According to rev-vdW-DF2//r2SCAN+rVV10, the reaction OH(surface) + HBr(g) → Br(surface) + H2O(g) on hydroxylated monoclinic HfO2 (-111) slab, 2.3 terminal OH and 2.3 bridging OH per nm², 4.6 OH per nm² replaced by Br (1.31 nm² slab cell) (remark: not checked against measurements) has an average reaction energy from zero to this coverage of -0.24 eV and a coverage-averaged reaction energy, 3.1 nm⁻² → this coverage of 0.06 eV.

At the rev-vdW-DF2//r2SCAN+rVV10 level, the reaction HCl(g) → HCl(surface, split or whole) on initially adsorbate-free monoclinic ZrO2(-111) after uptake of 6.8 HCl per nm² (1.33 nm² slab cell) (remark: not checked against measurements; a rebuilt layer, which a real surface needn't reach) shows an average reaction energy from zero to this coverage of -1.30 eV and a coverage-averaged reaction energy, 5.3 nm⁻² → this coverage of -0.65 eV.